{"formula": "an O vacancy with added 2 F near the interface of amorphous SiO2 on amorphous InGaZnO4 (model 2)", "case": "0.5 Å into the amorphous SiO2 from interface 2", "xc": "HSE", "remark": "one site in one model; shallow levels aren't counted", "lowest-formation-energy charge state across the whole amorphous InGaZnO₄ band gap [e]": 0.00}